Simulation summary

## C18H12ClN3O3 in P-1, at 2 GPa
r²SCAN+D3(BJ) results
lowest optical phonon at the zone centre (negative if imaginary): 24.94 cm⁻¹

## Ca3In2As4 in C2/m
PBEsol results
lowest optical phonon at the zone centre (negative if imaginary): 24.59 cm⁻¹

## SrAuBiSe3 in P2_1/m
PET-OMat-S (machine-learned potential) results
lowest optical phonon at the zone centre (negative if imaginary): 12.95 cm⁻¹

## In2ScB2N5 in R3m
PET-OMat-S (machine-learned potential) results
lowest optical phonon at the zone centre (negative if imaginary): -128.4 cm⁻¹

## LiCdSeH in R-3m
PET-OMat-S (machine-learned potential) results
lowest optical phonon at the zone centre (negative if imaginary): -175.4 cm⁻¹

## TaPt6Sn in P4/mmm
PBEsol results
lowest optical phonon at the zone centre (negative if imaginary): 59.44 cm⁻¹

## WCo4Al in F-43m
HSE06 results
remark: doubtful
lowest optical phonon at the zone centre (negative if imaginary): -283.4 cm⁻¹

## monoclinic Na2Co2TeO6
MACE-MPA-0 (machine-learned potential) results
lowest optical phonon at the zone centre (negative if imaginary): 53.63 cm⁻¹

## Pt5AuP in P4/mmm
PBEsol results
lowest optical phonon at the zone centre (negative if imaginary): 50.52 cm⁻¹

## C10H20MgO12 in P-1, at 1 GPa
rVV10 results
lowest optical phonon at the zone centre (negative if imaginary): 64.29 cm⁻¹

## Fr3Rb2AgSbP in R3m
PET-MAD-S 1.6 (machine-learned potential) results
lowest optical phonon at the zone centre (negative if imaginary): 16.45 cm⁻¹

## ordered In0.2Ga0.8N in Cm
MACE-MPA-0 (machine-learned potential) results
lowest optical phonon at the zone centre (negative if imaginary): 102.0 cm⁻¹

## ZrPo in P6_3/mmc, ε = +1.5% along [1-100], all other strain components zero
HSE06 results
lowest optical phonon at the zone centre (negative if imaginary): 93.62 cm⁻¹

## In2Al5As4Bi3 in R3m
PET-OMat-S (machine-learned potential) results
lowest optical phonon at the zone centre (negative if imaginary): 18.08 cm⁻¹

## Sc3Zr3VBi2 in P-62m
PET-OMat-S (machine-learned potential) results
lowest optical phonon at the zone centre (negative if imaginary): 77.33 cm⁻¹

## In4GaB2P7 in Imm2
MACE-MPA-0 (machine-learned potential) results
lowest optical phonon at the zone centre (negative if imaginary): 46.28 cm⁻¹

## CoCu4In3 in P3m1
MACE-MPA-0 (machine-learned potential) results
lowest optical phonon at the zone centre (negative if imaginary): 17.43 cm⁻¹

## Ca3Ag3BiP2 in P-6
PBEsol results
lowest optical phonon at the zone centre (negative if imaginary): 62.58 cm⁻¹

## V3Cr2Al in P4/mmm
PET-OMat-S (machine-learned potential) results
lowest optical phonon at the zone centre (negative if imaginary): 88.26 cm⁻¹

## Nb2Ni in I4/mcm
PET-OMat-S (machine-learned potential) results
lowest optical phonon at the zone centre (negative if imaginary): 124.1 cm⁻¹

## SrPt2Zn3 in P6/mmm
PET-OMat-S (machine-learned potential) results
lowest optical phonon at the zone centre (negative if imaginary): 75.62 cm⁻¹

## Ag5HF4 in R-3m
PET-MAD-S 1.6 (machine-learned potential) results
lowest optical phonon at the zone centre (negative if imaginary): -259.6 cm⁻¹

## Ca2In6Cd in P-3m1
MACE-MPA-0 (machine-learned potential) results
lowest optical phonon at the zone centre (negative if imaginary): 10.80 cm⁻¹

## Cs3TaO2S2 in Imm2
PET-MAD-S 1.6 (machine-learned potential) results
remark: doubtful: it relaxed to a cell whose proportions differ from the given one's by over 8%
lowest optical phonon at the zone centre (negative if imaginary): -58.08 cm⁻¹

## TaCu5 in C2/m
PET-OMat-S (machine-learned potential) results
lowest optical phonon at the zone centre (negative if imaginary): 70.79 cm⁻¹

## CoNiAl2 in P4/mmm
PBEsol results
lowest optical phonon at the zone centre (negative if imaginary): 186.6 cm⁻¹

## Ca3Ag2In in P4/mmm
PBEsol results
lowest optical phonon at the zone centre (negative if imaginary): 63.45 cm⁻¹

## TaCoPtAl5 in Pmm2
HSE06 results
lowest optical phonon at the zone centre (negative if imaginary): 85.97 cm⁻¹

## HfTa2Cu3Zn6 in Cmm2
PET-OMat-S (machine-learned potential) results
lowest optical phonon at the zone centre (negative if imaginary): 68.70 cm⁻¹

## C26H16 in P-1
r²SCAN+D3(BJ) results
lowest optical phonon at the zone centre (negative if imaginary): 41.25 cm⁻¹

## CdHgSSe in P3m1
r2SCAN results
lowest optical phonon at the zone centre (negative if imaginary): 26.86 cm⁻¹

## YCdAl4 in F-43m
PBEsol results
lowest optical phonon at the zone centre (negative if imaginary): 71.47 cm⁻¹